Simulation summary

Fe-Co-Ni compound Fe$_3$Co$_2$Ni$_5$ [P3m1]
functional: r²SCAN
density of states within about 0.2 eV of the Fermi level: 0.903 states/eV per atom
spin polarisation near the Fermi level: -70.78 %
largest spin moment on one atom: 2.725 μB

W-In compound W$_3$In [P4/mmm]
functional: HSE
density of states within about 0.2 eV of the Fermi level: 0.429 states/eV per atom
shear modulus (Hill average): 96.59 GPa
Young's modulus (Hill average): 250.0 GPa
elastic constant C11: 298.1 GPa
elastic constant C12: 201.4 GPa
elastic constant C13: 147.2 GPa

Mo-Cu compound Mo$_3$Cu [Pm$\bar{3}$n]
functional: vdW-DF3-opt1
density of states within about 0.2 eV of the Fermi level: 0.781 states/eV per atom

Ti-Nb-W-Al compound TiNb$_3$W$_3$Al [R3]
functional: r2SCAN+D3(BJ)
density of states within about 0.2 eV of the Fermi level: 0.553 states/eV per atom